compound, symmetry, case, functional, remark, result
rutile TiO2, P42/mnm, "Ir on Ti's site, charge +3, spin 1, about D2h symmetry, nucleus: Ir with 6 O at 1.88 to 1.89 Å, part of the defect and with the most spin", DD-PBE0 on HSE06 geometries, "transition-metal guests' couplings missed their lab check; the ground state is unsure; the orbital term is left out, and may be large; the isotropic part lacks core polarization", anisotropic ¹⁹³Ir hyperfine constant b (A∥ = a + 2b) 8.55 MHz
second TS of Si-N bond scission by HF in aqueous solution (Si(OH)3-NHSiH3 cluster model of silicon nitride), -, "6 further explicit waters, etchant at 1 mol/L, associative path; at this point: Si-N breaks", ωB97M-V/SMD//B3LYP-D4, -, Si–N(leaving group) Wiberg bond index 0.08; IAO charge on the central Si atom 1.97 e; leaving N atom charge (IAO) -1.01 e